compound & symmetry & method & atomic volume [Å³/atom] \\
\hline
TiIrRh2 & #123 & r2SCAN meta-GGA & 14.1 \\
RbInSbH & #160 & DFT (PBEsol) & 29.5 \\
CaPd4Zn2 & #139 & N12 & 16.3 \\
Tl2MnBrCl5 & #107 & PET-OMat-S (machine-learned potential) & 28.3 \\